Task: estimate the PBEsol with a finer k-mesh on r²SCAN+rVV10 geometries result for a shorted capacitor of polar (Pca21) Hf0.5Zr0.5O2 (001) between Ti-ended TiN(111) electrodes (8 cation planes thick, ordered alloy, rock-salt TiN strained to fit the film, abrupt single-domain model, polarization counted from cubic fluorite) (remark: the same calculation in r2SCAN+rVV10 missed its lab check; includes any change in the interface's bonding).
Answer: ΔφBn on switching P from pointing toward the electrode to pointing away from it 0.46 eV

Q: What does dielectric-dependent r²SCAN hybrid on r²SCAN geometries give for Cd_Si at the perfect screw dislocation in Si (No. 227) (Burgers vector 1/2⟨110⟩, line along ⟨110⟩, core structure: glide set, reconstructed with a double period, one defect per 15.4 Å of line) (remark: the same calculation in r2SCAN missed its lab check)?
A: The dislocation binding energy with the Fermi level at the middle of the band gap, positive if attractive, defect charge -1 in the bulk and 0 at the dislocation core is 1.29 eV.

Q: What does HSE give for carbon substituting for oxygen together with added hydrogen near the amorphous HfO2/amorphous InGa3Zn2O8 interface (0.1 Å into the amorphous HfO2 from interface 1) (remark: one site in one model; not checked against measurements)?
A: The hydrogen binding energy (positive when bound, relative to the free atom) for a charge-conserving reaction at q = -1 is 3.86 eV.

Q: What does LC-ωPBE-D3(BJ)/SMD//B3LYP-D4 give for NH3-mediated Si–N bond hydrolysis in Si(CH3)(OH)2–NHSiH3 (SiCN cluster model) in water (3 further explicit waters, etchant at 1 mol/L, associative path) (remark: this method missed its lab check)?
A: The Gibbs free energy of the reactant complex relative to the separated reactants at 25 °C is 26.3 kJ/mol, the ΔG‡(TS1) vs. separated reactants (Si–O formation + H transfer, 25 °C) is 64.3 kJ/mol, the relative Gibbs energy of intermediate 1 (adduct, 25 °C, separated reactants = 0) is 66.1 kJ/mol, the relative free energy of the second transition structure (H transfer) at 25 °C, with the sum of the isolated reactants set to zero is 77.5 kJ/mol, the Gibbs free energy change from the separated reactants to the second intermediate, an adduct, at 25 °C is 43.8 kJ/mol and the G(product complex) − G(separated reactants) at 25 °C is -12.9 kJ/mol.

Q: What does r²SCAN ΔSCF on r²SCAN+rVV10 geometries give for a surface As atom (bonded to H and 3 In; 0.4 Å below the adsorbate-free surface's top heavy atom) beside the adsorbed product of the step H2S → SH* + H* (H2S dissociates at a bond to H) on bare InAs(110) (coverage 0.64 per nm²) (remark: its lab check passed, but had no case like this; the product may have lower forms)?
A: The XPS chemical shift of As 3d5/2 from the substrate component is 0.62 eV, the initial-state contribution to the As 3d5/2 core-level shift relative to the substrate peak is 0.20 eV and the final-state component of the As 3d5/2 CLS (referenced to the substrate line) is 0.42 eV.

Q: What does rev-vdW-DF2 give for the band of the Mo-F stretch of F bonded to Mo (the higher in wavenumber of 2 such; one mode per cell) at the reacting site before the step O-H* + O-MoF5* → (O)2MoF4* + HF (earlier: MoF6 binds at O-H and loses F as HF) on hydroxylated α-Al2O3(0001), with 15.3 bridging OH per nm² (1.4 nm² cell) (remark: not checked against measurements)?
A: The surface-normal component of the infrared intensity per cell is 78 km/mol.

Q: What does rev-vdW-DF2 give for the reaction SiH3CH3* → CH3* + SiH3* on Si-terminated PtSi(011) (axes b < a < c) precovered with 15.8 Si per nm² (1.58 nm² cell) (remark: this method missed its lab check on clean surfaces' barriers; the search may have missed a lower arrangement of the layer; it binds differently on the clean surface)?
A: The change in transition-state energy from the clean surface, with both energies relative to the gas is 0.54 eV.

Task: estimate the r²SCAN-D4/SMD//B3LYP-D4 with no outer waters result for the aqueous conversion of [Ru(C2O4)2(H2O)2]²⁻ (octahedral, singlet, ligand bound by 4 carboxyl O) to [Ru(C2O4)2(H2O)3]²⁻ (octahedral, singlet, ligand bound by 3 carboxyl O) (balanced by liquid water; ligand, in any protonation state: oxalate) (remark: not checked against measurements).
Answer: standard free energy change ΔG° at 25 °C 30.3 kJ/mol

Task: estimate the HSE result for copper incorporated on the aluminum sublattice (Cu_Al) in AlSb (No. 216) (remark: this method missed its lab check on levels).
Answer: zero-phonon line (ZPL) for electron capture at q = -1 1.11 eV, relaxation energy for electron capture in charge state -1 0.13 eV, mean phonon energy of the q → q − 1 electron-capture transition with q = -1 31 meV, lower-bound Huang-Rhys factor for capture of an electron by the defect with charge -1 4.0, classical barrier height Eb for radiationless electron capture at defect charge -1 1.94 eV and emission peak energy for radiative electron capture in charge state -1 0.99 eV

Q: What does r²SCAN give for substitutional Fe on the Ge site at the Lomer dislocation core in Ge (No. 227) (Burgers vector 1/2⟨110⟩, line along ⟨110⟩, glide plane (001), core structure: 5/7 ring, one defect per 16.1 Å of line) (remark: the crystal between the cell's cores is strongly sheared)?
A: The shortest interatomic distance from Fe in the bulk crystal (charge state -1) is 2.41 Å, the Löwdin partial charge of Fe in the bulk for the -1 charge state is 1.01 e and the local magnetic moment of Fe in the bulk host, charge state -1 (Hirshfeld partitioning) is 3.52 Bohr magnetons.

Task: estimate the DD-PBE0 on HSE06 geometries result for an indium–manganese defect pair (In_Ga–Mn_Ga) in wurtzite GaN (No. 186) (charge +2, spin 1, about C1 symmetry, nucleus: Mn with 4 N at 1.78 to 1.82 Å, part of the defect and with the most spin).
Answer: spin density integrated over the atom's Voronoi cell 2.077 electrons

Task: estimate the r²SCAN result for Co on Zn's site in ZnTe (F-43m) (in its lowest form at each charge) (remark: not checked against measurements).
Answer: relaxation volume of the defect with charge -1, electron chemical potential at the VBM -7.6 Å^3, relaxation volume for q = -1, EF at the CBM -23.8 Å^3, gradient of formation energy against tensile biaxial strain, (001) plane, charge -1, p-type limit (EF at VBM) 22 meV/%, strain derivative of the defect formation energy for uniaxial stress along [110] (tensile strain positive), charge state -1, EF at the VBM, minimum over defect orientations 5 meV/% and maximum strain derivative of the defect formation energy over orientations, uniaxial tension along [110], charge state -1, Fermi level at the VBM 17 meV/%

Q: What does r²SCAN give for an O atom (bonded to 1 In and 2 Ga; 3.92 Å from the defect) at interstitial H (charge +1; as a hydroxyl; nearest metals In at 2.4 Å, In at 2.4 Å, In at 3.0 Å, Ga at 3.1 Å and Ga at 3.1 Å) in indium gallium oxide (amorphous, 2 In per 1 Ga) (remark: not checked against measurements; a learned potential made the glass; without the cell's charged background, about 0.2 eV higher per unit of positive charge; with the core hole its sign may differ)?
A: The initial-state O 1s core-level binding energy shift relative to the O average in the defect-free film is 0.15 eV and the initial-state ΔBE(O 1s) vs. the same atom without the defect is 0.28 eV.

Q: What does r²SCAN give for an O atom (neighbours Zn at 1.87 Å (which has 4 O), Zn at 2.05 Å (4 O), In at 2.12 Å (6 O), In at 2.13 Å (6 O); 3.88 Å from the defect) at an O vacancy holding one H (charge +1; as H on metal; the missing O was bonded to 5 Zn; nearest metals Zn at 1.9 Å, Zn at 2.0 Å, Zn at 2.1 Å, Zn at 2.4 Å and Zn at 2.5 Å) in indium zinc oxide (amorphous, 1 In per 2 Zn) (remark: not checked against measurements; a learned potential made the glass; without the cell's charged background, about 0.2 eV higher per unit of positive charge; with the core hole its sign may differ)?
A: The initial-state O 1s core-level binding energy shift relative to the O average in the defect-free film is -0.11 eV and the initial-state ΔBE(O 1s) vs. the same atom without the defect is -0.35 eV.

Q: What does r²SCAN+rVV10 give for the reaction N-H* + TiI4 → N-TiI3* + HI (first ligand exchange) on TiN(111) where the next N layer is entirely NH (0.93 nm² cell)?
A: The r(Ti-N), bond formed, in the product geometry is 2.07 Å.

Q: What does r²SCAN-D4//ωB97X-D3(BJ) give for the gas-phase dissociation Cu(MeCp)2 → Cu(MeCp) + MeCp (remark: not checked against measurements)?
A: The bond dissociation energy (BDE) at 0 K is 2.58 eV.

Task: estimate the DD-PBE0 on HSE06 geometries result for chromium incorporated on the gallium sublattice (Cr_Ga) in cubic GaP (charge -2, spin 5/2, about Td symmetry, nucleus: Cr with 4 P at 2.40 Å, part of the defect and with the most spin) (remark: not checked against measurements).
Answer: ⁵³Cr quadrupolar coupling constant CQ 0.00 MHz

Q: What does r²SCAN give for an O atom (bonded to 3 In and 1 Ga; to 2 In and 1 Ga without the defect; 3.49 Å from the defect) at an O vacancy (charge +2; the missing O was bonded to 3 In and 1 Ga; nearest metals Ga at 2.0 Å, In at 2.3 Å, In at 2.4 Å, In at 2.9 Å and In at 3.5 Å) in amorphous indium gallium zinc oxide with an atomic ratio of In:Ga:Zn = 10:1:1 (remark: such values missed their lab check; a learned potential made the glass; includes a lasting rearrangement of the glass)?
A: The oxygen-17 quadrupolar coupling C_Q is 3.18 MHz and the quadrupolar asymmetry is 0.12.

Task: estimate the r²SCAN+rVV10 on rescaled rev-vdW-DF2 geometries result for the Mo(100) surface bearing a layer of atomic N (10.1 N atoms/nm²) (remark: the same calculation in rev-vdW-DF2 missed its lab check on pure metals).
Answer: average adsorption energy per N atom relative to NH3(g) − 3/2 H2(g), negative if exothermic -1.14 eV

Task: estimate the r²SCAN+rVV10//rev-vdW-DF2 result for CHCH(CH)O* dissociation into CHCHO* and CH* on Rh(100) (remark: not checked against measurements).
Answer: reaction energy with each species adsorbed separately -1.69 eV

Task: estimate the PBEsol on HSE06 geometries result for an O vacancy with added N (charge -1; 0.9 Å into the amorphous InGaZn4O7 from the interface; nearest its centre are N at 0.0 Å, Ga at 1.9 Å and Zn at 2.0 Å) in a stack of amorphous HfO2 film on amorphous InGaZn4O7 (remark: atoms' shifts narrowly missed their lab check; one small model of the interface).
Answer: initial-state Ga 2p binding energy shift due to the defect, for a single atom 1.9 Å from the defect centre -0.22 eV, initial-state ΔBE(Zn 2p) due to the defect (avg. of 2 atoms, 2.0 Å from defect center) -0.16 eV, initial-state Hf 4f binding energy shift due to the defect, for a single atom 2.1 Å from the defect centre -0.31 eV, initial-state O 1s binding energy shift due to the defect, for a single atom 2.8 Å from the defect centre -0.43 eV, defect-induced ΔEB(O 1s) (initial state, averaged over 2 atoms 3.0 Å from the defect center, lower of 2 distinct values there) -0.23 eV and initial-state O 1s core-electron binding energy shift (ΔCEBE) induced by the defect on one atom lying 3.0 Å from its centre, the higher in value of 2 classes at that radius -0.17 eV

Q: What does HISS give for substitutional P on the Si site near the interface in the HfO2/SiO2/Si0.75Ge0.25(001) stack, Si0.75Ge0.25 strained to Si (2.1 Å into the Si0.75Ge0.25 from interface 1, the upper (001) face of Si0.75Ge0.25 against SiO2) (remark: one site in one model; includes a wider rearrangement of the stack; the same calculation in HSE06 missed its lab check)?
A: The trap energy ET − EV for the +1/0 transition, with respect to the Si0.75Ge0.25 valence band is 0.66 eV.

Q: What does r²SCAN give for CaO (Fm-3m) (in tension along [111], other stresses relaxed) (remark: past the first instability in r2SCAN)?
A: The ΔV/V0 at 50% tensile strain is 61.0 %.

Q: What does DD-PBE0 on HSE06 geometries give for sulfur incorporated on the carbon sublattice complexed with vanadium incorporated on the silicon sublattice in 4H-SiC (No. 186) (4H polytype, charge 0, spin 3/2, on the quasi-cubic site of C and the quasi-cubic site of Si, about Cs symmetry, nucleus: Si with 4 C at 1.83 to 1.93 Å, 2.71 Å from the atom with the most spin, mean of 2 alike)?
A: The spin density integrated over the atom's Voronoi cell is 0.030 electrons.

Q: What does HSE give for Ca on La's site next to Mg on Al's site in rhombohedral LaAlO3 (R-3c) (in its lowest form at each charge) (remark: rough, as the host's stress is far from linear; not checked against measurements)?
A: The formation energy relative to the unstrained crystal at -1.5% hydrostatic volume strain, defect charge 0 is 148 meV, the formation energy relative to the unstrained crystal at +1.5% hydrostatic volume strain, defect charge 0 is -154 meV and the strain-induced shift in formation energy for the lowest-energy defect orientation, uniaxial stress along [100], -1% strain, q = 0 is -12 meV.

Task: estimate the HISS result for barium incorporated on the zirconium sublattice (Ba_Zr) in m-ZrO2 (net spin 1 μB at charge +1 and 0 μB at charge 0) (remark: the same atoms are lower as another defect; such barriers missed their lab check, and real ones can be far lower).
Answer: classical barrier to electron trapping by the defect in charge state +1, from configuration-coordinate curves 2.07 eV and Marcus activation energy for electron capture by the defect in charge state +1 2.12 eV

Q: What does r²SCAN give for Ta substituting for Cu at the Σ5 (310)[001] symmetric tilt grain boundary in θ-CuAl2 (1.1 solute atoms per nm²) (remark: may include another fault beside the boundary; a lower, rearranged form isn't counted)?
A: The minimum Ta-Cu internuclear distance is 2.60 Å, the minimum Ta-Al internuclear distance is 2.67 Å and the segregation-induced normal expansion of the grain boundary, relative to the undecorated boundary is 0.07 Å.

Q: What does RPBE//rev-vdW-DF2 give for SiH2I2 adsorbed on Si-terminated tetragonal WSi2(112) precovered with 6.4 CH per nm² (1.24 nm² cell) (remark: the same calculation in rev-vdW-DF2 missed its lab check on clean surfaces; the surface itself rearranges)?
A: The binding energy to the surface (negative if bound) is 0.33 eV and the adsorption energy difference from the bare surface (positive if weaker) is 0.15 eV.

Task: estimate the HSE result for a zirconium–vacancy defect pair (Zr_Y–Vac_O) in cubic Y2O3 (No. 206) (charge 0, spin 1/2, on the Y site with 6 O at a mean 2.28 Å, about C1 symmetry, nucleus: Zr with 5 O at 2.08 to 2.32 Å, part of the defect and with the most spin).
Answer: CQ(⁹¹Zr) -60.2 MHz, η_EFG 0.04, spin density integrated over the atom's Voronoi cell 0.187 electrons, s-projected spin magnetization within the atom's PAW sphere 0.018 electrons, p-projected spin magnetization within the atom's PAW sphere -0.001 electrons and d contribution to the site's PAW-sphere spin magnetisation 0.119 electrons

Task: estimate the rev-vdW-DF2 result for the dissociation of TaCl5* into TaCl4* and Cl* on the Al-terminated Al3Ta(110) surface precovered with 17.2 Al atoms/nm² (1.4 nm² cell) (remark: this method missed its lab check on clean surfaces' barriers; an adsorbed state may be short-lived; no saddle was found on the path).
Answer: activation energy along the proposed path, from the adsorbed reactant 0.16 eV

Q: What does r²SCAN give for antimony on the gallium site (Sb_Ga) in cubic GaSb (net spin 1 μB at charge +1 and 0 μB at charge 0) (remark: one charge would lose its carrier to a band)?
A: The mass-weighted displacement ΔQ between charge states +1 and 0 is 1.70 amu^½ Å and the ΔR_max between charge states +1 and 0 is 0.06 Å.

Q: What does HSE06 at r²SCAN's lattice give for a gallium–nitrogen defect pair (Ga_In–N_O) in c-In2O3 (charge 0, C1 symmetry)?
A: The length of the defect's N-Ga bond is 2.008 Å.